First-principles data

orthorhombic CsLi₂F₃ [Immm, #71], keeping the RbLi₂F₃ lattice | r2SCAN | average nearest-neighbour interatomic distance 2.068 Å | average distance from the Cs site to its 22 nearest neighbors 3.107 Å
BaPbF6 [R-3], +2.25% shear strain between [1-100] and [0001] | r2SCAN | average nearest-neighbour interatomic distance 2.168 Å | minimum first-shell distance around Ba 2.797 Å | maximum distance from Ba to its first-shell neighbors 2.928 Å
trigonal BaLa₂Se₃ [P3̄m1, #164], +1.2% [112̄0]/[0001] shear strain | r2SCAN | average nearest-neighbour interatomic distance 3.087 Å | minimum first-shell distance around La 3.037 Å | maximum distance from La to its first-shell neighbors 3.113 Å
tetragonal SrSc₂S₄ [I422, #97], keeping the SrAl₂S₄ lattice | r2SCAN | average nearest-neighbour interatomic distance 2.509 Å | average distance from the Sc site to its 4 nearest neighbors 2.407 Å
rhombohedral Sb2Te3 [R-3m], +3.6% shear strain between [1-100] and [11-20] | r²SCAN+D3(BJ) | average nearest-neighbour interatomic distance 3.013 Å | minimum first-shell distance around Sb 2.978 Å | maximum distance from Sb to its first-shell neighbors 3.170 Å
Al5P4Sb [I-4], -4.5% biaxial strain in the (001) plane, other dimensions held | r2SCAN | average nearest-neighbour interatomic distance 2.328 Å | minimum first-shell distance around Sb 2.553 Å | maximum distance from Sb to its first-shell neighbors 2.553 Å
Ga2NP [R3m], +2% uniaxial strain along [1-100], other dimensions held | PBEsol | average nearest-neighbour interatomic distance 2.071 Å | minimum first-shell distance around P 2.264 Å | maximum distance from P to its first-shell neighbors 2.354 Å
La4SiSeS2 [P2/m], on the lattice of Y4SiSeS2 | r2SCAN | average nearest-neighbour interatomic distance 2.820 Å | average distance from the La site to its 6 nearest neighbors 2.842 Å
cubic Ca₆GeO₈ [Fm3̄m, #225], keeping the Sr₆GeO₈ lattice | r2SCAN | average nearest-neighbour interatomic distance 2.285 Å | average distance from the Ca site to its 6 nearest neighbors 2.540 Å
rhombohedral ordered Cd₀.₅Zn₀.₅S [R3m, #160], +3% [0001]/[112̄0] shear strain | PBEsol | average nearest-neighbour interatomic distance 2.385 Å | minimum first-shell distance around S 2.310 Å | maximum distance from S to its first-shell neighbors 2.510 Å
ZnAlAsS [R3m], +3% biaxial strain in the (10-10) plane, other dimensions held | r2SCAN | average nearest-neighbour interatomic distance 2.397 Å | minimum first-shell distance around Al 2.352 Å | maximum distance from Al to its first-shell neighbors 2.461 Å
monoclinic bismuth selenobromide [P2₁/m, #11], +2.25% [010]/[100] shear strain | HSE06+D3 | average nearest-neighbour interatomic distance 2.888 Å | minimum first-shell distance around Br 3.059 Å | maximum distance from Br to its first-shell neighbors 3.102 Å
A15 vanadium-gallium [Pm3̄n, #223], keeping the V₃Al lattice | PBEsol | average nearest-neighbour interatomic distance 2.446 Å | average distance from the Ga site to its 12 nearest neighbors 2.656 Å
orthorhombic lanthanum diselenide [Immm, #71], +2.25% biaxial (010) strain at constant perpendicular cell length | r2SCAN | average nearest-neighbour interatomic distance 2.772 Å | minimum first-shell distance around La 2.967 Å | maximum distance from La to its first-shell neighbors 3.321 Å
orthorhombic Zr₃MoIr₂ [Cmmm, #65], keeping the Ti₃MoIr₂ lattice | r2SCAN | average nearest-neighbour interatomic distance 2.677 Å | average distance from the Zr site to its 8 nearest neighbors 2.689 Å
cubic NbAl [P2₁3, #198], keeping the NbSn lattice | r2SCAN | average nearest-neighbour interatomic distance 2.828 Å | average distance from the Al site to its 13 nearest neighbors 3.125 Å
orthorhombic BaTiMnP₂O [Pmmm, #47], keeping the BaTiMnAs₂O lattice | r2SCAN | average nearest-neighbour interatomic distance 2.446 Å | average distance from the P site to its 4 nearest neighbors 2.611 Å
trigonal B₂Al₄AsSb₅ [P3m1, #156], +6.75% [0001]/[11̄00] shear strain | r2SCAN | average nearest-neighbour interatomic distance 2.431 Å | minimum first-shell distance around As 2.459 Å | maximum distance from As to its first-shell neighbors 2.513 Å
GaAl2N3 [P3m1], -3% uniaxial strain along [0001], other dimensions held | r2SCAN | average nearest-neighbour interatomic distance 1.870 Å | minimum first-shell distance around Ga 1.914 Å | maximum distance from Ga to its first-shell neighbors 1.926 Å
orthorhombic ThTeF₂ [Pmmn, #59], ε = -2.4% along [001], all other strain components zero | HSE06 | average nearest-neighbour interatomic distance 2.630 Å | minimum first-shell distance around Te 3.198 Å | maximum distance from Te to its first-shell neighbors 3.708 Å
monoclinic Pb₃Sn₃Se₂Te₄ [C2/m, #12], +3% biaxial (010) strain at constant perpendicular cell length | r2SCAN | average nearest-neighbour interatomic distance 3.068 Å | minimum first-shell distance around Se 2.885 Å | maximum distance from Se to its first-shell neighbors 3.412 Å
monoclinic ordered SrBr₀.₇₅Cl₁.₂₅ [Pm, #6], +5.4% [100]/[010] shear strain | r2SCAN | average nearest-neighbour interatomic distance 2.955 Å | minimum first-shell distance around Br 3.030 Å | maximum distance from Br to its first-shell neighbors 3.159 Å
monoclinic Sr₄HfPbO₈ [P2/m, #10], +4.5% [001]/[010] shear strain | r2SCAN | average nearest-neighbour interatomic distance 2.236 Å | minimum first-shell distance around Sr 2.471 Å | maximum distance from Sr to its first-shell neighbors 2.932 Å
cubic gallium phosphide [Pa3̄, #205], keeping the GaAs lattice | r2SCAN | average nearest-neighbour interatomic distance 2.348 Å | average distance from the P site to its 4 nearest neighbors 2.479 Å